{"compound": "orthorhombic NaGaTe3", "space_group": "Pnma, No. 62", "method": "r2SCAN+rVV10", "net moment [μB per atom]": 0.0}
{"compound": "orthorhombic Hf3ZnN", "space_group": "Cmcm, No. 63", "method": "r2SCAN", "net moment [μB per atom]": 0.0}
{"compound": "Li2PtIn", "space_group": "P63/mmc", "method": "r2SCAN", "net moment [μB per atom]": 0.0}
{"compound": "Na2MgIn3Te6", "space_group": "R-3m", "method": "r2SCAN+rVV10", "net moment [μB per atom]": 0.0}
{"compound": "orthorhombic ordered Mg0.75Zn0.25Sb2", "space_group": "C222, No. 21", "method": "r2SCAN+rVV10", "net moment [μB per atom]": 0.0}
{"compound": "cubic Sc31N32", "space_group": "Pm-3m, No. 221", "method": "r2SCAN", "remark": "the magnetic order is undecided", "net moment [μB per atom]": 0.0}
{"compound": "hexagonal LiAgCo2O4", "space_group": "P63/mmc, No. 194", "method": "r2SCAN+U", "net moment [μB per atom]": 0.0}
{"compound": "orthorhombic WPd2", "space_group": "Immm, No. 71", "method": "r2SCAN", "net moment [μB per atom]": 0.0}
{"compound": "hexagonal PbAs", "space_group": "P63/mmc, No. 194", "method": "LDA", "net moment [μB per atom]": 0.0}
{"compound": "triclinic Mg4TiN4", "space_group": "P-1, No. 2", "method": "r2SCAN", "net moment [μB per atom]": 0.0}
{"compound": "Cu2HgTiTe4", "space_group": "P-42m", "method": "r2SCAN", "net moment [μB per atom]": 0.0}
{"compound": "orthorhombic CsTlP2S6", "space_group": "Imm2, No. 44", "method": "r2SCAN", "net moment [μB per atom]": 0.0}